Relaxed structures from a DFT study of these cases:
- solid C6H18Cl2NSbSi2 (SMILES C[Si](C)(C)[N]([Sb]([Cl])[Cl])[Si](C)(C)C); molecular crystal
- gaseous C6H18Cl2NSbSi2 (SMILES C[Si](C)(C)[N]([Sb]([Cl])[Cl])[Si](C)(C)C)

They can include metastable forms, forms that only their symmetry keeps from distorting, and reference structures, such as a clean host or a free molecule. Many lattices were held, and may come from another functional.

The crystal (C6H18Cl2NSbSi2), relaxed in rev-vdW-DF2 with the lattice free:
{"group": "P-1", "cell": {"a": 8.706, "b": 12.648, "c": 13.749, "alpha": 84.47, "beta": 74.2, "gamma": 73.07}, "sites": [["C", "2i", 0.0113, 0.7422, 0.0193], ["C", "2i", 0.049, 0.8524, 0.3537], ["C", "2i", 0.0593, 0.155, 0.4186], ["C", "2i", 0.0732, 0.3763, 0.7227], ["C", "2i", 0.0835, 0.8581, 0.8082], ["C", "2i", 0.1007, 0.6282, 0.4735], ["C", "2i", 0.1418, 0.6079, 0.8316], ["C", "2i", 0.2395, 0.9456, 0.9835], ["C", "2i", 0.3121, 0.1451, 0.7399], ["C", "2i", 0.3836, 0.7477, 0.1063], ["C", "2i", 0.3939, 0.1649, 0.0781], ["C", "2i", 0.4392, 0.3402, 0.6391], ["Cl", "2i", 0.2455, 0.35, 0.2723], ["Cl", "2i", 0.3075, 0.466, 0.0405], ["Cl", "2i", 0.3568, 0.9229, 0.4948], ["Cl", "2i", 0.4427, 0.6695, 0.6143], ["H", "2i", 0.0016, 0.1856, 0.9374], ["H", "2i", 0.0105, 0.6219, 0.8315], ["H", "2i", 0.0296, 0.0615, 0.6441], ["H", "2i", 0.0364, 0.5783, 0.5316], ["H", "2i", 0.0392, 0.6529, 0.2568], ["H", "2i", 0.0446, 0.1333, 0.1955], ["H", "2i", 0.0489, 0.4523, 0.6764], ["H", "2i", 0.056, 0.6671, 0.0628], ["H", "2i", 0.064, 0.8184, 0.2799], ["H", "2i", 0.0679, 0.8488, 0.5761], ["H", "2i", 0.085, 0.9357, 0.8374], ["H", "2i", 0.0916, 0.3992, 0.7932], ["H", "2i", 0.0985, 0.1986, 0.3471], ["H", "2i", 0.1108, 0.9406, 0.0052], ["H", "2i", 0.1138, 0.2555, 0.9861], ["H", "2i", 0.1382, 0.069, 0.4143], ["H", "2i", 0.1466, 0.5828, 0.4022], ["H", "2i", 0.1631, 0.8482, 0.7302], ["H", "2i", 0.173, 0.854, 0.3583], ["H", "2i", 0.1739, 0.5321, 0.8773], ["H", "2i", 0.2096, 0.6345, 0.4966], ["H", "2i", 0.2149, 0.5927, 0.7527], ["H", "2i", 0.2158, 0.1012, 0.7525], ["H", "2i", 0.2535, 0.9919, 0.0431], ["H", "2i", 0.2584, 0.9942, 0.9124], ["H", "2i", 0.2745, 0.7152, 0.1335], ["H", "2i", 0.2895, 0.2403, 0.0904], ["H", "2i", 0.3161, 0.1688, 0.8142], ["H", "2i", 0.3711, 0.8123, 0.1588], ["H", "2i", 0.3772, 0.1144, 0.0226], ["H", "2i", 0.3883, 0.1176, 0.1501], ["H", "2i", 0.4166, 0.4183, 0.5953], ["H", "2i", 0.433, 0.0873, 0.7054], ["H", "2i", 0.437, 0.7125, 0.3972], ["H", "2i", 0.4412, 0.3595, 0.7154], ["H", "2i", 0.4951, 0.6801, 0.11], ["N", "2i", 0.2413, 0.2353, 0.542], ["N", "2i", 0.3612, 0.7198, 0.8951], ["Sb", "2i", 0.4272, 0.1766, 0.4189], ["Sb", "2i", 0.4731, 0.4214, 0.166], ["Si", "2i", 0.0416, 0.2293, 0.5351], ["Si", "2i", 0.1537, 0.7341, 0.8884], ["Si", "2i", 0.2682, 0.2721, 0.6569], ["Si", "2i", 0.3988, 0.8074, 0.9742]]}
